compound  symmetry  functional  result
CdSnSBr2  Cmcm  r2SCAN+rVV10  electron effective mass along a 0.34 m_0; conduction-band effective mass along c 0.80 m_0; m_e*[010] 3.4 m_0
C₂H₂O₄Pb  P2₁2₁2₁, no. 19  r2SCAN+rVV10  conduction-band effective mass along c 5.1 m_0; electron effective mass along a 9.0 m_0; m_e*[010] 12 m_0
PmHBr₂  R3m, no. 160  r2SCAN+rVV10  ab-plane effective electron mass 1.7 m_0; conduction-band effective mass along c 1.1 m_0
Np(OH)2Cl  P21/m  r2SCAN meta-GGA  m_e*[010] 33 m_0; conduction-band effective mass along the bc-plane normal 36 m_0
BaAl2Si2O8  P-3  r2SCAN meta-GGA  ab-plane effective electron mass 0.50 m_0; conduction-band effective mass along c 0.52 m_0
PdC10N2H8I2Cl2  P-1  r2SCAN+rVV10  conduction-band effective mass along c 0.99 m_0; effective mass of electrons at an angle of 6° to the normal of the (100) plane 13 m_0; electron effective mass m_e* (6° off the b-axis) 50 m_0
Ru₂RbCsO₈  C2/m, no. 12  r2SCAN meta-GGA  conduction-band effective mass at 14° from the normal to the (001) plane 8.8 m_0; m_e*[010] 12 m_0
CsCrC₂O₆  R3̄, no. 148  r2SCAN+U  ab-plane effective electron mass 2.6 m_0
NaAsP₂O₈  C2/m, no. 12  r2SCAN meta-GGA  m_e*[010] 0.60 m_0; electron effective mass along a 1.9 m_0
PaCsBr₄  C2/m, no. 12  r2SCAN+rVV10  conduction-band effective mass along c 0.46 m_0; m_e*[010] 2.2 m_0; conduction-band effective mass along the bc-plane normal 10 m_0
Bi₃AsSe₃  P2₁/m, no. 11  r2SCAN+rVV10  m_e*[010] 0.15 m_0; conduction-band effective mass along the bc-plane normal 0.19 m_0; conduction-band effective mass along c 1.4 m_0
C12H16O2  P21/c  r2SCAN+rVV10  electron effective mass at 12° from the a axis 1.6 m_0; conduction-band effective mass at 12° from the normal to the (001) plane 5.7 m_0; m_e*[010] 6.9 m_0
NiBi₂F₈  C2/m, no. 12  r2SCAN+U+rVV10  m_e*[010] 10 m_0
FrRbSeO3  P-3m1  r2SCAN meta-GGA  ab-plane effective electron mass 1.7 m_0; conduction-band effective mass along c 3.1 m_0
MgBaO₂  Cmcm, no. 63  r2SCAN meta-GGA  electron effective mass along a 0.32 m_0; m_e*[010] 0.76 m_0; conduction-band effective mass along c 1.2 m_0
Gd₂LiCsO₄  Cmcm, no. 63  r2SCAN meta-GGA  electron effective mass along a 0.44 m_0; m_e*[010] 1.1 m_0; conduction-band effective mass along c 1.6 m_0
MnIn2SnO6  R-3  r2SCAN+U  ab-plane effective electron mass 0.25 m_0; conduction-band effective mass along c 0.33 m_0
WAc₂N₄  C2/m, no. 12  r2SCAN meta-GGA  electron effective mass at 10° from the a axis 0.32 m_0; m_e*[010] 0.44 m_0; conduction-band effective mass at 10° from the normal to the (001) plane 1.0 m_0
RhSbO₄  I4₁md, no. 109  r2SCAN meta-GGA  ab-plane effective electron mass 0.42 m_0; conduction-band effective mass along c 0.68 m_0
AcMgPbI  R-3m  r2SCAN+rVV10  ab-plane effective electron mass 0.46 m_0; conduction-band effective mass along c 0.54 m_0
CuSr₂O₂Cl₂  I4/mmm, no. 139  r2SCAN meta-GGA  ab-plane effective electron mass 0.74 m_0
InCu₂AgF₈  I4̄, no. 82  r2SCAN meta-GGA  ab-plane effective electron mass 7.9 m_0; conduction-band effective mass along c 28 m_0
C₁₈H₉BBrF₂N₃  P1̄, no. 2  r2SCAN+rVV10  m_e* (20° from [011]) 2.5 m_0; m_e* (9° from [11̄0]) 8.7 m_0; m_e* (18° from [111̄]) 27 m_0
SnMnI₄  C2/m, no. 12  r2SCAN+U+rVV10  conduction-band effective mass along c 0.33 m_0; m_e*[010] 0.37 m_0; conduction-band effective mass along the bc-plane normal 18 m_0